Simulation summary

[HSE06] trigonal CuSrO6I in #149 (remark: doubtful: the run may have ended in a false, metastable or unconverged electronic or spin state): calculated Eg = 0.00 eV
[SCAN] rhombohedral Al2Cd3S5Se in #146: calculated Eg = 2.39 eV